First-principles data

Nb-Pd compound Nb3Pd2 (space group I4/mmm, #139), biaxially strained by -3% in the (001) plane by DFT-PBEsol => volume 15.5 Å³/atom
Ca2Mg2AsTe2Cl (space group Imm2) by PET-MAD-S 1.6 (machine-learned potential) => energy of formation -1.48 eV/atom
ordered Mg0.2Cd0.4Zn0.4S (space group Imm2, #44), biaxially strained by -1% in the (001) plane by HSEsol => volume 21.8 Å³/atom
Ni-Ag-Al compound NiAgAl2 (space group Fm-3m, #225) by HSE12s => calculated band gap 0.00 eV